Computed values

r2SCAN+rVV10 predicts that a full inhibitor layer of (3-aminopropyl)triethoxysilane (bound by APTES → SiC7H18NO2* + C2H5O*) on bare W(110) (1.48 nm² cell, 1.3 molecules per nm²) has a ⟨d(N–W)⟩ for bonds to the surface of 2.30 Å, a ⟨d(Si–W)⟩ for bonds to the surface of 2.60 Å, a ⟨d(O–W)⟩ for bonds to the surface of 2.32 Å, a ⟨d(C–W)⟩ for bonds to the surface of 2.62 Å, a mean charge of a molecule's largest adsorbed fragment from Bader analysis of -0.60 e and a dipole moment change per cell with respect to the uninhibited surface (positive end outward = positive) of 2.06 e Å.
HISS + transition-state theory with r2SCAN prefactors predicts that H_i defect in amorphous In-Ga-Zn oxide, cation ratio In:Ga:Zn = 1:2:1 (171-atom supercell, sample 8) (remark: a learned potential made the glass; the activation energy is too high, to judge by measurements; the highest saddle's energy is only estimated) has an activation energy for defect diffusion (charge +1, 100–400 °C) of 1.73 eV and a lg(D_0 / cm² s⁻¹), charge state +1, Arrhenius fit over 100–400 °C of -0.8.
r2SCAN gives Ti-site P at the (011) twin boundary in the C54 phase of TiSi2 (substituting on the most open Ti site, one solute atom per 1.13 nm², with a the shortest axis and c the longest) (remark: not checked against measurements) a segregation energy relative to a substitutional site in bulk TiSi2 (negative = favorable segregation) of -0.84 eV.
HSE06 on r2SCAN geometries gives an O atom (bonded to 3 Ga at 1.82 to 1.87 Å) in amorphous Ga2O3 (a-Ga2O3) (pristine structure from quench run 1) (remark: such values missed their lab check; a learned potential made the glass) a ¹⁷O NMR quadrupolar coupling parameter C_Q of 5.13 MHz.
ωB97M-V/C-PCM//B3LYP-D4 predicts that SiO2 etching by aqueous HF2⁻ plus NH4⁺ (cluster Si(OSiH3)2F-OSiH3, Si-O bond broken) (associative reaction path, 1 M etchant as a preformed complex, 3 added explicit waters) (remark: this method missed its lab check) has a Gibbs free energy barrier at 25 °C (largest rise from the reactants or any preceding minimum) of 60.7 kJ mol⁻¹ and a log10 of the reaction rate per bond in 1/s from the Eyring equation at 25 °C with the preassociated etchant complex at 1 M of 2.2.
r2SCAN + transition-state theory gives an O vacancy in amorphous In-Ga-Zn oxide (In:Ga:Zn = 4:2:3) (mean over samples) (remark: a learned potential made the glass; not checked against measurements) an activation energy for defect diffusion (charge +2, 100–400 °C) of 1.30 eV.
transition-state theory on optB88-vdW//r2SCAN+rVV10 predicts that the reaction O-H* + MoO2Cl2 → O-MoO2Cl* + HCl at a full inhibitor layer of (dimethylamino)trimethylsilane (bound by SiMe3(NMe2) + H* → SiC3H9* + C2H7N; 2.0 per nm²) on β-Si3N4(0001) with 6.0 OH/nm² and 6.0 NH/nm² (at a gas pressure of 10 Pa, in a 1.50 nm² simulation cell) (remark: not checked against measurements; from a constrained structure, not a true saddle; the slab has a lower form; with estimated vibrations) has a log10 of the net rate per site in s⁻¹ at 250 °C, for this reaction in the absence of competing ones of -7.8, a log10 of the net rate per site in s⁻¹ at 400 °C, for this reaction in the absence of competing ones of -6.1 and a log10 of the net rate per site in s⁻¹ at 550 °C, for this reaction in the absence of competing ones of -5.0.
PBEsol gives Ca2ZrO4 (Pbca) an ε(0) (at 0 K) of 21.7.
ωB97M-V/SMD//B3LYP-D4 predicts that the transformation of Mo(O)2(OH)(OMo(O)2(OH)) into Mo(O)2Cl(OH) and Mo(O)2(OH)2 by reaction with HCl under aqueous conditions (1 M undissociated species in pure water, implicit solvent only) (remark: checked against only a few measurements) has a ΔG at 25 °C of -11.8 kJ mol⁻¹ and an electronic energy of reaction of -9.3 kJ mol⁻¹.
HSE06 predicts that the O-site F dopant in amorphous InGaZnO (In/Ga/Zn = 1/1/4) (site: O, original coordination: 4 Zn (1.99, 2.03, 2.04, 2.09 Å)) (remark: a learned potential made the glass; not checked against measurements; one site in one model) has an O-vacancy filling reaction energy vs. ½F2 (q_empty = 0, q_filled = +1, E_F at CBM, favorable below zero) of -4.69 eV and an O-vacancy filling reaction energy vs. ½F2 (q_empty = +2, q_filled = +1, E_F at CBM, favorable below zero) of -4.96 eV.
r2SCAN gives the 3C polytype of SiC (F-43m) with tin substituting for 3.7% of the silicon at a dopant density of 1.8×10²¹ cm⁻³ (periodically doped with neutral impurities, r2SCAN cell parameters from before doping, excluding SOC) (remark: not checked against measurements) an E_V(doped) − E_V(undoped) with the host cores aligned of 0.059 eV, a spectral weight retained by the valence band edge of 88 %, a Sn contribution to the valence band maximum of 5.5 %, a CBM shift upon doping, with host-core alignment of 0.015 eV, a spectral weight P_Km(k) of the conduction band edge state of 98 % and a Sn contribution to the conduction band minimum of 4.7 %.
HSE06 gives B_C–P_Si in zinc blende silicon carbide (most stable configuration of each charge state) (remark: not checked against measurements) an Ω_rel at q = 0 of 2.4 Å³, a strain derivative of the formation energy in charge state 0 under tensile biaxial strain in the (001) plane of -46 meV/%, a lowest slope of formation energy vs. tensile strain among defect orientations, uniaxial stress along [110], charge 0 of -25 meV/% and a highest slope of formation energy vs. tensile strain among defect orientations, uniaxial stress along [110], charge 0 of -23 meV/%.
r2SCAN on r2SCAN+rVV10 geometries gives the reaction Al-O + H2O → Al-OH + H-O of one molecule with one Al-O bond in non-crystalline Al2O3 (averaged over 3 representative bonds) (remark: barely checked against measurements; a learned potential made the glass; probably about 0.2 eV too low, to judge by coupled cluster on molecules; the search is unsure in glasses with a metal; many such bonds gave no path; at some sites the attacked bond doesn't fully break; at some sites it includes a lasting rearrangement of the glass; at some sites a higher saddle may lie on the way) a transition-state energy relative to the gas-phase molecule and pristine glass of 2.17 eV.
r2SCAN-D4//ωB97X-D3(BJ) predicts that gaseous BH(OMe)2 (name: dimethoxyborane) (remark: not checked against measurements) has a vertical IP of 10.14 eV and an adiabatic ionization energy of 9.91 eV.
r2SCAN-D4//ωB97X-D3(BJ) predicts that the gas-phase ion-pair formation e⁻ + GaH2Me → GaHMe⁺ + H⁻ + e⁻ (remark: not checked against measurements) has a reaction threshold energy from thermochemistry at 0 K of 9.17 eV.
HSE06 on r2SCAN geometries gives the 36 Zn atoms in amorphous In-Ga-Zn-O (In:Ga:Zn = 1:1:2) (pristine structure from quench run 1) (remark: such values missed their lab check; a learned potential made the glass) an average magnitude of the ⁶⁷Zn quadrupole coupling constant C_Q over all Zn atoms of 23.6 MHz, a mean absolute ⁶⁷Zn C_Q of the 30 ZnO4 sites of 22.2 MHz and a mean absolute ⁶⁷Zn C_Q of the 4 ZnO5 sites of 20.4 MHz.